First-principles data

ZnRuO₄ (space group P2/c), (010) slab / r2SCAN meta-GGA / surface energy: 0.59 J/m2